Computed values

crystal; symmetry; case; theory; remark; result
In7Pd3; No. 229; Bi_Pd center, sublattice concentration 1/12; r2SCAN meta-GGA; -; "lattice constant a 9.608 Å; mean distance from the doped site to its 9 nearest neighbours 3.127 Å; change in volume per atom 3.483 %"
FrLiZnPo2; I-4m2; (100) surface, 6.8 Å film; HISS; -; electron affinity 2.89 eV
Ca2Cu3O5; Cmmm; (100) surface, 5.8 Å film; HSE06 hybrid DFT; -; calculated band gap 0.00 eV
RbCsSb2S4; No. 5; (100) surface plane, film 11.8 angstroms in thickness; HSE06 hybrid DFT; -; calculated smallest direct gap 2.567 eV
Hf2ScCaN4; No. 74; (110) surface plane, film 11.4 angstroms in thickness; r2SCAN meta-GGA; -; "mean distance to the nearest neighbour 2.197 Å; distance between the film's outermost nuclei 9.632 Å; shortest distance between two atoms 2.063 Å"
AlInSc2N4; No. 123; V_Sc× center, 32-atom supercell; GGA-PBEsol; doubtful: the moment doesn't fit the electron count, so bands are partly filled on this k-mesh; "calculated widest gap near the Fermi level 0.825 eV; calculated gap between filled and empty levels 0.000 eV"
Al8CaSr3; No. 8; La_Sr center (next to 12 Al, 1 Ca and 3 Sr), sublattice concentration 1/9; GGA-PBEsol; -; density of states within about 0.4 eV of the Fermi level 0.511 states/eV per atom
Ga3AlMn4Ge4; No. 107; -; r2SCAN meta-GGA; -; "transverse speed of sound in a polycrystal 2.969 km/s; elastic Debye temperature 389.8 K"
ZnPSeS2; -; Se_S× center in a sheet, 30-atom supercell; GGA-PBEsol; -; ionization energy 5.64 eV
NbRb2SeCl5; No. 107; V_Nb× center, 36-atom supercell; vdW-DF-C09; -; "net spin moment of the cell 1 μB; largest spin moment on one atom 0.469 μB"
CuMnO2; No. 98; -; RPA@r²SCAN; doubtful: the cell and its end members may not have kept one structure; energy of mixing from CuO and MnO in the P42/mmc structure -101.7 meV/atom
PtSSe; -; Cl_Se center in a sheet, sublattice concentration 1/12; r2SCAN meta-GGA; -; "lattice constant a 3.617 Å; height between the outermost atoms 2.668 Å; mean distance from the doped site to its 3 nearest neighbours 2.562 Å; change in area per atom -0.161 %"
Ir8V; No. 139; -; r2SCAN meta-GGA; -; "lattice constant a 8.127 Å; lattice constant c 3.826 Å; density 20.88 g/cm³; mean distance to the nearest neighbour 2.663 Å; shortest distance between two atoms 2.639 Å"
Ru3Sc3Ge2Si; No. 189; (10-10) surface plane, film 12.0 angstroms in thickness; HSE06 hybrid DFT; -; work function 4.09 eV
Hf3Te2; No. 139; -; HSEsol; -; density of states within about 0.4 eV of the Fermi level 0.398 states/eV per atom
Si4Ge3Sn; No. 35; V_Si× center (next to 2 Ge and 2 Si), 32-atom supercell; HSE06 hybrid DFT; -; calculated gap between filled and empty levels 0.000 eV